First-principles data

As measured, C (Fd-3m) has a Poisson's ratio of 0.07 (diamond, CVD), a hardness of 8000 kgf/mm², or 78.45 GPa (diamond), a longitudinal speed of sound of 18000 m/s, or 18 km/s (diamond), a transverse speed of sound of 12.8 km/s (diamond) and a Debye temperature of 1860 K (diamond, approximate). According to LDA, carbon (C) in Fd-3m has a Poisson's ratio (Hill average) of 0.077, a Vickers hardness (empirical estimate) of 79.78 GPa, a longitudinal speed of sound in a polycrystal of 18.03 km/s, a transverse speed of sound in a polycrystal of 12.21 km/s and an elastic Debye temperature of 2229 K. According to PBE, potassium hexafluoronickelate (K<sub>2</sub>NiF<sub>6</sub>) in Fm-3m has a Poisson's ratio (Hill average) of 0.285, a longitudinal speed of sound in a polycrystal of 3.359 km/s, a transverse speed of sound in a polycrystal of 1.843 km/s and an elastic Debye temperature of 244.1 K. According to PBEsol+U, BaCaHf2O6 in Fm-3m has a Poisson's ratio (Hill average) of 0.253, a longitudinal speed of sound in a polycrystal of 6.398 km/s, a transverse speed of sound in a polycrystal of 3.681 km/s and an elastic Debye temperature of 505.4 K. According to PBEsol, cubic LAO in Pm-3m has a Poisson's ratio (Hill average) of 0.226, a longitudinal speed of sound in a polycrystal of 7.741 km/s, a transverse speed of sound in a polycrystal of 4.608 km/s and an elastic Debye temperature of 688.1 K.